Simulation summary

polar orthorhombic (Pca21) HfO2 with Ti on 12.5% of the cation sites, clamped to the polar phase's (001) plane at -2% biaxial strain, in its own lowest orientation, one quasi-random Hf28Ti4O64 cell | PBEsol (remark: not checked against measurements) | theoretical band gap (counting any defect levels) 2.9 eV
polar α-In2Se3-type monolayer Ga2S3 carrying a GaSe-type AlS monolayer on top, 1×1 on 1×1 supercell, polar layer strained to match, its dipole pointing toward the GaSe-type AlS on its fourfold side | r²SCAN+rVV10 (remark: not checked against measurements) | valence band maximum relative to the vacuum above (at 0.27 of the way from Γ to M) -5.461 eV | share of the valence band maximum on layer 1 from the bottom 100 % | share of the valence band maximum on layer 2 from the bottom 0.00 % | conduction band minimum relative to the vacuum above (at M) -4.050 eV | share of the conduction band minimum on layer 1 from the bottom 6 % | share of the conduction band minimum on layer 2 from the bottom 94 %
bare β-Ga2O3(010), surface Ga atom (bonded to 5 O; 1.7 Å below the adsorbate-free surface's top heavy atom) beside reacted HCl (split into Cl (on Ga) and H (on O)), coverage 0.73 per nm² | PBEsol ΔSCF on r²SCAN+rVV10 geometries (remark: its lab check passed, but had no case like this; the surface is metastable, as it has a lower form; other products may be lower) | core-level Ga 2p3/2 binding-energy shift (relative to the substrate's own line) 0.09 eV
hexagonal germanium oxide, (F(O) + F(O)) complex, charge -1, spin 1/2, about C1 symmetry, nucleus: O with 2 Ge at 1.72 to 1.82 Å, 1.82 Å from the atom with the most spin, the lower in isotropic coupling's size of 2 such | HSE06 (remark: this charge is never the stable one) | isotropic ¹⁷O hyperfine coupling a -84.3 MHz | axial ¹⁷O hyperfine coupling b (A∥ = a + 2b) -8.65 MHz | quadrupole coupling eQVzz/h of ¹⁷O -7.19 MHz | field-gradient asymmetry η 0.66 | net spin on the atom (in its Voronoi cell) 0.059 electrons | net s spin on the atom (in its PAW sphere) 0.009 electrons
surface decomposition of CH3CCH3* to CH3CCH2* + H* on the Al termination of Ni2Al3(10-11) | harmonic transition-state theory on optB88-vdW//rev-vdW-DF2 (remark: the same calculation in rev-vdW-DF2 missed its lab check on barriers) | log10 of the forward rate constant in s⁻¹ (200 °C) 3.2 | log10 of the forward rate constant in s⁻¹ (300 °C) 5.0 | log10 of the forward rate constant in s⁻¹ (400 °C) 6.2 | log10 of the backward rate constant in s⁻¹ (300 °C, per site at unit coverages) 4.1
hexagonal lanthanum(III) oxide, (Si(La) + H(i)) complex, charge +1, spin 1/2, about C1 symmetry, nucleus: La with 7 O at 2.40 to 2.85 Å, 3.84 Å from the atom with the most spin | HSE06 (remark: hardly checked against measurements for such a metal; this charge is never the stable one; probably depends on the cell's size; the orbital term is left out, and may be large; the isotropic part lacks core polarization) | isotropic ¹³⁹La hyperfine coupling a 38.4 MHz | axial ¹³⁹La hyperfine coupling b (A∥ = a + 2b) 10.9 MHz
missing oxygen atom in amorphous In-Sn-Zn oxide with In, Sn and Zn in the atomic ratio 3:1:2, averaged across sites | DD-PBE0 + transition-state theory with r²SCAN prefactors (remark: a learned potential made the glass; not checked against measurements) | log10 of the lowest-barrier hop's rate per second (charge +2, the vacancy moves, at 100 °C) 4.1
elementary step Mo(CH2CHCHCH2)3* + O* → Mo(CH2CHCHCH2)2(CH2CHCCH2)* + OH* on Mo(110) | harmonic transition-state theory on r²SCAN+rVV10//rev-vdW-DF2 (remark: the same calculation in rev-vdW-DF2 missed its lab check on barriers; the barrier may be far too high, as the path may not begin at the reactant's lowest pose) | log10 of the forward rate constant in s⁻¹ (200 °C, per site at unit coverages) -12.6 | log10 of the forward rate constant in s⁻¹ (300 °C, per site at unit coverages) -8.1 | log10 of the forward rate constant in s⁻¹ (400 °C, per site at unit coverages) -5.0 | log10 of the backward rate constant in s⁻¹ (300 °C, per site at unit coverages) -1.0
the reaction SiH2I2* → SiH2I* + I* on Si-terminated NbSi2(10-12) precovered with 13.7 Si per nm², 1.53 nm² cell | harmonic transition-state theory on r²SCAN+rVV10//rev-vdW-DF2 (remark: the same calculation in rev-vdW-DF2 missed its lab check on clean surfaces' barriers; the surface itself rearranges; the layer has a lower arrangement that the search missed) | log10 of the backward rate constant in s⁻¹ (300 °C, per site at unit coverages) -1.2
bare TiN(100), one impact of a neutral 35 eV Ar atom, incident along the normal, aimed at a point 0.1 Å from the middle of the widest gap between the top atoms, on a line that passes 1.40 Å from N at the top and 1.58 Å from N at the top, slab at 0 K, depths below the host's highest atom, negative above it | r²SCAN molecular dynamics (remark: one trajectory, not a mean) | distance from the projectile to its nearest atom (at 29.8 fs) 1.73 Å | distance from the projectile to its nearest atom (at 52.6 fs) 2.51 Å | distance from the projectile to its nearest atom (at 117.1 fs) 2.43 Å | distance from the projectile to its nearest atom (at 147.1 fs) 2.68 Å | distance from the projectile to its nearest atom (at 170.1 fs) 3.25 Å | distance from the projectile to its nearest atom (at 192.6 fs) 4.28 Å
bilayer of a-Al2O3 on top of a-InGa3Zn2O8, O atom (bonded to 1 Al at 1.81 Å, 1 Ga at 1.82 Å and 1 In at 2.24 Å; 1.9 Å from the defect's centre; 0.6 Å into the amorphous InGa3Zn2O8 from the interface) at an O vacancy (charge +2; 0.2 Å into the amorphous InGa3Zn2O8 from the interface) in a stack | PBEsol ΔSCF on HSE06 geometries (remark: atoms' shifts narrowly missed their lab check; one small model of the interface; includes a wider rearrangement of the stack) | core-level O 1s binding-energy shift (relative to the mean line inside the amorphous InGa3Zn2O8 without the defect) 0.51 eV | initial-state part of the O 1s shift (relative to the mean line inside the amorphous InGa3Zn2O8 without the defect) 0.21 eV | final-state (screening) part of the O 1s shift (relative to the mean line inside the amorphous InGa3Zn2O8 without the defect) 0.30 eV
bare p(2×2) reconstruction of Ge(100), dimers buckled, reaction H2 → H* + H* (dissociative adsorption), 1.28 nm² surface cell | RPBE//r²SCAN+rVV10 (remark: not checked against measurements) | adsorption energy before reaction (negative if bound) 0.03 eV | reaction energy (from the separated reactants to the product) -0.50 eV | reaction energy (from the separated reactants to the product, at the best site found) -0.69 eV
gallium(III) arsenide (GaAs) (F-43m, #216), O interstitial at the As-core 90° Shockley partial dislocation, Burgers vector 1/6⟨112⟩, line along ⟨110⟩, glide plane (111), core structure: glide set, with the double-period reconstruction, one defect per 16.0 Å of line | r2SCAN (remark: this method missed its lab check in Si) | binding energy to the dislocation (positive if they attract, charge 0) 1.03 eV | binding energy to the dislocation (positive if they attract, charge -2) 1.99 eV
surface reaction AlHI2* → AlI2* + H* over θ-CuAl2(101) (Al/Cu termination) | optB88-vdW//rev-vdW-DF2 (remark: the same calculation in rev-vdW-DF2 missed its lab check) | activation barrier from the adsorbed reactant 0.23 eV | energy of the transition state relative to the gas-phase reactant -1.52 eV
initially bare NiSi(010) surface (Pnma, shortest axis b) at an adsorbed S coverage of 10.6 nm⁻², reaction S(g) → S(surface), 1.13 nm² surface cell | rev-vdW-DF2//r²SCAN+rVV10 (remark: not checked against measurements; a rebuilt layer, which a real surface needn't reach; the starting surface has a lower form) | mean reaction energy (from zero up to this coverage) -4.40 eV
oxygen vacancy near the a-ZrO2/a-SiO2 interface, distance to interface 2 = 1.3 Å, in a-ZrO2, Zr coordination number 3 | HISS (remark: one site in one model; one charge is only metastable; the glass itself may hold the carrier; the defect moves or rebonds away from this site; a nearby site is lower; a lower state of another sort isn't counted; a lower structure may be missing; the same calculation in HSE06 missed its lab check) | transition level above valence band of amorphous ZrO2 (+2/+1) 6.07 eV